Q: What does LC-ωPBE-D3(BJ)/SMD//B3LYP-D4 with no outer waters give for the aqueous conversion of [V(C6H4O2)(H2O)4]⁺ (octahedral, triplet, ligand bound by 2 phenolic O) to [V(C6H5O2)(OH)(H2O)3]⁺ (octahedral, triplet, ligand bound by 1 phenolic O and 1 phenolic OH, protonated at coordinated phenolic O) (balanced by liquid water; ligand, in any protonation state: catecholate) (remark: not checked against measurements)?
A: The standard ΔG at 25 °C is 10.3 kJ mol⁻¹.

Task: estimate the ωB97M-V//ωB97X-D3(BJ) result for the gas-phase oxidative addition WCp2 + SiH2Cl2 → W(SiH2Cl)Cp2Cl (remark: this method missed its lab check on activation energies; strong spin-orbit coupling is left out).
Answer: ΔH‡(298 K) relative to separated reactants on the triplet surface 5.7 kJ mol⁻¹

Task: estimate the HSE06-D3(BJ)//r²SCAN+rVV10 result for the reaction Zr* + F* + Htfac(g) → Zr(tfac)* + HF(g) (tfac = trifluoroacetylacetonate) at a top Zr atom (originally bonded to 6 F; already out on the surface, 6.4 Å from its lattice site) on F-terminated m-ZrO2(-111) (18.0 F nm⁻²) (restructured surface, 1.33 nm² supercell) (remark: not checked against measurements; the surface has many rebuilt forms, and lower ones may exist; the surface is metastable, as it has a lower form).
Answer: reaction energy of ligand uptake -1.00 eV

Task: estimate the RPBE result for an isolated Cu adatom on Al(111) with 0.25 ML of Cu substituted into the surface layer (remark: not checked against measurements; the adatom is partly embedded, or the surface buckles under it; the added element's arrangement is assumed).
Answer: Ea for hopping along the fast-diffusion direction 0.539 eV and barrier for replacement of a surface-layer atom by the adatom (exchange process) 0.339 eV

Task: estimate the DFT-r2SCAN result for diffusion of the pair of substitutional Cu and a vacancy on Al sites along the coincidence interface of Al3Sc(111) with Ta-terminated WC-type TaN(0001) (1:4 surface unit cells, twist angle 0°, in-plane strain in TaN of -1.6% and -1.6%) (remark: this method missed its lab check; an idealized interface).
Answer: migration activation energy Ea,m parallel to [10-1] 1.21 eV, migration activation energy Ea,m parallel to [-12-1] 1.21 eV, lowest activation energy for migration along the boundary minus that in the bulk 0.07 eV and migration barrier in the easiest direction minus the bulk's, plus the segregation energy 0.66 eV

Task: estimate the DFT-r2SCAN result for Mg/Ti co-substituted AlN in the layered hexagonal phase, kept flat, with cation-site fractions of 8.33% and 8.33%, respectively (in-plane lattice fixed to that of wurtzite (0001) at +2% biaxial strain, one Al40Mg4Ti4N48 special quasirandom structure) (remark: not checked against measurements).
Answer: film energy relative to the wurtzite-type film 191.4 meV per formula unit

Task: estimate the DD-RSH-CAM result for a Ru dopant on an Al site in Al7BN8 in #8 (alloy with ordered site occupancy, 4b crystallographic site with 4 adjacent nitrogen atoms, 1.90 Å away on average).
Answer: nearest-neighbor Ru-N distance (charge state 0) 1.97 angstrom, Ru displacement from the ideal lattice site, charge state 0 0.23 angstrom, nearest-neighbor Ru-N distance (charge state -1) 2.10 angstrom, Ru displacement from the ideal lattice site, charge state -1 0.28 angstrom, nearest-neighbor Ru-N distance (charge state -2) 2.15 angstrom and Ru displacement from the ideal lattice site, charge state -2 0.29 angstrom

Q: What does one-shot HSE06 on r²SCAN+rVV10 orbitals and geometries give for an unsupported ultrathin film of rutile-phase GeO2 (P42/mnm) consisting of 10 cation planes parallel to (101) (nothing adsorbed on either face) (remark: not checked against measurements)?
A: The surface energy per unit area (mean of both faces) is 1.61 J/m2 and the E − E_bulk(rutile, P42/mnm) is 233.1 meV per cation.

Task: estimate the transition-state theory on r²SCAN+rVV10 result for the etch step (*Ge)2GeF2 + H2O(g) → (*Ge)GeF2(OH) + *GeH (H2O breaking the Ge-Ge back bond; once the site has reacted with 1 F2) on slab of Ge(111) whose top-layer atoms are each capped with one F (1.25 nm² surface cell) (remark: this method missed its lab check on barriers; an adsorbed atom starts beneath the surface).
Answer: log10 of the rate of passage through the TS in s⁻¹ per free site from the gas-phase reactant at 1 Torr and 25 °C -6.1, log10 of the rate of passage through the TS in s⁻¹ per free site from the gas-phase reactant at 1 Torr and 250 °C -2.5, log10 of the rate of passage through the TS in s⁻¹ per free site from the gas-phase reactant at 1 Torr and 600 °C -0.5, log10 of the rate constant in s⁻¹ for reaction from the adsorbed state at 25 °C -5.4, log10 of the rate constant in s⁻¹ for reaction from the adsorbed state at 250 °C 2.3 and log10 of the rate constant in s⁻¹ for reaction from the adsorbed state at 600 °C 6.5

Task: estimate the r²SCAN+rVV10 result for the polar Pca2₁ phase of HfO2 with 6.25 cat.% La and 6.25 cat.% V (zero external stress, one special quasi-random Hf28La2V2O64 cell, domain-wall-free switching with interchange of the spacer and polar layers) (remark: this method missed its lab check; another path to the same state is lower; real films switch at far lower fields).
Answer: theoretical intrinsic coercivity from the steepest slope of the polarization-reversal path, forward 8.8 MV/cm and intrinsic Ec from the steepest slope of the path (backward) 9.2 MV/cm

Task: estimate the rev-vdW-DF2//r²SCAN+rVV10 result for the reaction PH2C(CH3)3(g) → PH2* + C(CH3)3* (dissociative adsorption) at the two atoms of one dimer (bare Si and bare Si) on otherwise H-covered Si(001)-2×1 (2.36 nm² cell) (remark: not checked against measurements).
Answer: energy of adsorption before reaction, with negative values for bound states -1.48 eV and overall reaction energy, from the separated reactants to the product -2.56 eV

Task: estimate the DFT-PBEsol result for the band of the C-C stretch of CH bonded to two C and Hf (the higher in wavenumber of 2 such; 2 modes per cell) at the reacting site before the step O-Hf(C5H5)(OH)2* + H2O → O-Hf(OH)3* + CpH (earlier: HfCp(NMe2)3 binds at O-H and loses NMe2 as HNMe2, then H2O replaces the grafted group's NMe2 with OH, releasing HNMe2 (twice)) on α-cristobalite SiO2(101) with 4.9 single silanols per nm² (1.6 nm² cell) (remark: not checked against measurements).
Answer: IR intensity per cell with the field normal to the surface 0.0 km/mol

Q: What does TASK give for a gallium vacancy near the interface of SiO2 with the two polar faces of Al0.25Ga0.75N (0.8 Å into the Al0.25Ga0.75N from interface 1, the metal face, (0001), of Al0.25Ga0.75N against SiO2, at a site bonded to 3 N + 1 O) (remark: one site in one model; includes a wider rearrangement of the stack; the same calculation in HSE06 missed its lab check)?
A: The defect effective U parameter centered on charge state +1 is 0.39 eV.

Q: What does DFT-r2SCAN give for the complex formed by a Be dopant on a Ga site and a Be interstitial defect in wurtzite GaN (charge +1, Cs symmetry, local vibrational mode: the 9th highest of 10, in a phonon gap)?
A: The fraction of the mode's kinetic energy on a Ga atom 2.31 Å from the defect's Be atom is 0.03, the kinetic energy fraction of the mode localized on the larger contributor of the 2 Ga neighbors at 2.41 Å from the defect Be is 0.03 and the kinetic energy fraction of the mode localized on the smaller contributor of the 2 Ga neighbors at 2.41 Å from the defect Be is 0.03.

Q: What does HSE06 (partly with r²SCAN force constants) + T-matrix and Boltzmann transport give for an As interstitial defect in 4H-SiC (4H phase, 1 × 10^20 cm^-3 of defects with charge +5, ignoring phonon scattering by free carriers) (remark: the same calculation in r2SCAN missed its lab check on dopants that give free carriers; the defect's scattering is probably a little low; from a small supercell, whose images affect the defect strongly)?
A: The average inverse phonon lifetime due to defects at 2 THz is 0.61 ns⁻¹, the average inverse phonon lifetime due to defects at 3 THz is 3.3 ns⁻¹, the average inverse phonon lifetime due to defects at 4 THz is 12 ns⁻¹, the average inverse phonon lifetime due to defects at 6 THz is 160 ns⁻¹, the average inverse phonon lifetime due to defects at 8 THz is 240 ns⁻¹ and the average inverse phonon lifetime due to defects at 12 THz is 250 ns⁻¹.

Q: What does DFT-PBEsol give for Mg-for-Al substitution at the Σ5 (310)[001] STGB of θ-CuAl2 (one solute per 0.91 nm² of boundary area) (remark: not checked against measurements)?
A: The free-surface minus interface segregation energy per solute atom (Rice-Wang, negative = embrittling), with the most stable site on either fracture surface is -0.07 eV.

Q: What does r²SCAN on r²SCAN+rVV10 geometries give for a C atom (bonded to 3 H and C; one of 8 alike) of intact adsorbed Ti(OiPr)4 on uncovered (111) face of iridium (adsorbate coverage of 0.63 per nm²)?
A: The net Bader charge of the carbon atom in the ground state is 0.05 e, the Bader charge on core-ionised C, counting the hole's positive charge is -1.09 e, the extra electrons in the adsorbate's Bader volumes with the core hole relative to the ground state (overestimate of charge transfer) is 0.44 and the initial-state ΔBE(C 1s) range across like atoms (max − min) is 0.46 eV.

Task: estimate the DD-PBE0 result for O interstitial in amorphous Ga-Zn-O (Ga:Zn = 1:1) (site stable as a peroxide at charge 0, O coordinated by Ga (1.92 Å) and Ga (1.93 Å), its partner O by Zn (2.04 Å) and Zn (2.13 Å), with EF at the CBM and the chemical potential taken from ½O2) (remark: a learned potential made the glass; not checked against measurements, and a related check on crystals missed; a single hole may be bound too weakly; one site in one model; may include the glass's own relaxation; a lower form of another sort isn't counted).
Answer: charged-state formation energy (q = -1) -0.28 eV

Task: estimate the rev-vdW-DF2 result for HCO/Rh(111) with 1.9 acac nm⁻² preadsorbed (1.57 nm² cell, acac: acetylacetonate) (remark: this method missed its lab check on clean surfaces; an adsorbed state may be short-lived; the clean surface's cell may differ in width).
Answer: ΔΔE_ads vs. clean surface (positive = weaker binding) 0.06 eV

Q: What does ωB97M-V//ωB97X-D3(BJ) give for the gas-phase dissociative electron attachment e⁻ + TiCl3(Me-amd) → TiCl2(Me-amd) + Cl⁻ (Me-amd: N,N'-dimethylacetamidinato) (remark: not checked against measurements)?
A: The thermochemical threshold at 0 K is -0.42 eV.

Task: estimate the RPBE//r²SCAN+rVV10 result for the reaction B2H6(g) → BH3* + BH3(g) (dissociative adsorption; one BH3 stays on the Si atom) at the two atoms of one dimer (bare Si and bare Ge) on otherwise H-covered Si(001)-2×1 (2.36 nm² cell) (remark: r2SCAN+rVV10 missed its lab check on barriers; a lower path may exist; no saddle was found; the path ends above the lowest product, and the step's own rise may be far lower).
Answer: overall barrier height, largest energy difference between any state and a later, higher one, counting desorption 1.09 eV

Q: What does r²SCAN+rVV10 give for octafluorocyclobutane adsorbed on hydroxylated wurtzite ZnO(0001), with 5.6 bridging OH per nm² (coverage 0.92 per nm², intact) (remark: the slab has an unscreened polarization field)?
A: The total Bader charge summed over the adsorbate atoms, net of nuclear charge is -0.07 e and the ΔE_vac on adsorption is 0.04 eV.

Task: estimate the DFT (LDA) result for lanthanum-doped tetragonal Hf0.5Zr0.5O2 (space group P42/nmc) with La on 12.5% of its cation sites and compensating vacancies on 3.12% of its O sites (-2% biaxial strain relative to the polar phase's (001) plane, lowest-energy orientation for this phase, one Hf14Zr14La4O62 SQS cell) (remark: the same calculation in r2SCAN+rVV10 missed its lab check; the tetragonal cell is distorted, and is tetragonal only on average).
Answer: ΔE relative to the m-phase film -65.3 meV per formula unit

Q: What does rev-vdW-DF2 give for CH3C(CH)N(ads) → CH3CN(ads) + CH(ads) on NiSi(010) (Ni–Si termination, axis order b < a < c) (remark: not checked against measurements)?
A: The reaction energy for separately adsorbed reactants and products is 0.09 eV.